First-principles data

Within PET-OMat-S (machine-learned potential), ZrVHg in I4mm is found to have a cell volume per atom of 19 Å³ per atom.

trigonal yttrium scandium gallium nitride (YScGaN₃) in P3m1 was studied in PBEsol, where its cell volume per atom equals 12 Å³ per atom.